{"formula": "BP", "case": "sheet", "xc": "PBE", "conduction band minimum below the vacuum level [eV]": 4.2}
{"formula": "GeBi2Te4", "case": "sheet, uniaxially strained in-plane by -0.5%, normal to a shortest lattice vector", "xc": "PBEsol", "remark": "doubtful", "conduction band minimum below the vacuum level [eV]": 4.4}